With ωB97X-D3(BJ), we obtain for the gas-phase oxidative addition Ru(acac)2(CO) + CH3CH2I → Ru(C2H5)(acac)2I(CO) (acac: acetylacetonate) a net charge on the Ru atom in reactant 1 by Hirshfeld partitioning of 0.49 e, a bond distance d(C–I) (reactant 2, reacting bond) of 2.13 Å, a Mayer bond order of the reacting C-I bond in the second reactant of 1.03 and a Hirshfeld partial charge on C at the reaction site of the second reactant of -0.08 e.